Crystal  Space group  Case  Functional  Remark  Surface energy γ [J m-2]  measured
Ag₂ZnSiSe₄  I-4  (100) surface, d_slab = 15.0 Å  optB88-vdW  doubtful: it includes the strain energy of another functional's geometry  0.6  -
LaYO3  P-3m1  (11-20) surface, 5.6 Å film  DFT-PBE  doubtful: it includes the strain energy of another functional's geometry  1.2  -
Al  Fm-3m  (110) surface, 5.6 Å film  DFT-PBEsol  -  1.1  Al (Fm-3m): mean surface energy = 0.98 J/m² (solid-vapor surface)
YN (yttrium nitride)  Fm-3m  (001) surface, d_slab = 14.5 Å  SevenNet-0 (machine-learned potential)  -  0.9  -
Li₃As (lithium arsenide)  P6/mmm  (11-20) surface, d_slab = 11.3 Å  PBE+D3(BJ)  -  0.8  -
B1 LiH  -  (110) surface, d_slab = 11.4 Å  WC  doubtful: it includes the strain energy of another functional's geometry  0.8  -
Al2Si2O7  C2/c  (001) surface, 13.2 Å film  SevenNet-0 (machine-learned potential)  -  1.3  -
Fe-Co-Ni compound FeCo₂Ni₃  C2/m  (100) surface, d_slab = 6.0 Å  MEAM (force field)  -  1.8  -
CoNiSi₄ (cobalt nickel silicide)  R-3m  (11-20) surface, d_slab = 5.6 Å  SevenNet-l3i5 (machine-learned potential)  -  1.5  -
MoNiSi (molybdenum nickel silicide)  F-43m  (110) surface, d_slab = 7.9 Å  DFT-PBE  -  1.7  -
Ni  Fm-3m  (111) surface, 14.0 Å film  EAM (force field)  -  1.6  Ni (fcc, Fm-3m): mean surface energy = 2.27 J/m² (value for 0 K)
Ba-Sn compound Ba₂Sn  Pnma  (010) surface, d_slab = 11.4 Å  DFT-PBE  -  0.4  -
AlIn  P4/mmm  (101) surface, 12.9 Å film  PET-OMat-S (machine-learned potential)  -  0.3  -
La₂CuSi (lanthanum copper silicide)  P4/mmm  (110) surface, d_slab = 7.7 Å  DFT-PBE  -  0.7  -
alpha-Al₂O₃  -  (0001) surface, d_slab = 8.7 Å  DFT-PBEsol  doubtful: it includes the strain energy of another functional's geometry  2.0  Al2O3 (R-3c): mean surface energy = 1 J/m² (from equilibrium with liquid nickel, sessile drop)
InGaAlP3  P3m1  (11-20) surface, 4.0 Å film  DFT-PBE  -  0.5  -
AlSb (aluminum antimonide)  -  (110) surface, d_slab = 13.1 Å  RPBE+D3  doubtful: it includes the strain energy of another functional's geometry  0.7  -
chalcopyrite MgSiN₂  I-42d  (110) surface, d_slab = 9.8 Å  PET-MAD-S 1.6 (machine-learned potential)  -  2.2  -
TiCrC₂ (titanium chromium carbide)  R-3m  (11-20) surface, d_slab = 7.3 Å  DFT (LDA)  doubtful: it includes the strain energy of another functional's geometry  3.4  -
ordered Ga₀.₅Al₀.₅Sb  R3m  (11-20) surface, d_slab = 6.5 Å  DFT (LDA)  -  0.7  -
TiW2  Cmmm  (010) surface, 6.7 Å film  DFT-PBE  -  2.7  -
HfSnS4  Imma  (110) surface, 7.7 Å film  DFT-r2SCAN  -  0.5  -
ZrTiNbN₃ (zirconium titanium niobium nitride)  Imm2  (010) surface, d_slab = 4.4 Å  SevenNet-0 (machine-learned potential)  -  1.2  -
In2ScAlN4  Cm  (010) surface, 6.9 Å film  DFT-r2SCAN  doubtful: it includes the strain energy of another functional's geometry  1.5  -